First-principles data

With transition-state theory on rev-vdW-DF2//r2SCAN+rVV10, we obtain for the reaction O-H* + HfCl4 → O-HfCl3* + HCl at a full inhibitor layer of dichlorodimethylsilane (bound by SiMe2Cl2 + H* → SiC2H6Cl* + HCl; 3.3 per nm²) on amorphous HfO2 with 6.7 OH per nm² (1.19 nm² cell, gas at 10 Pa) (remark: not checked against measurements; one patch of a glass that a learned potential made; with estimated vibrations) a log10 of the net rate per site in s⁻¹, ignoring competing reactions (150 °C) of -18.9, a log10 of the net rate per site in s⁻¹, ignoring competing reactions (250 °C) of -15.5 and a log10 of the net rate per site in s⁻¹, ignoring competing reactions (350 °C) of -13.2.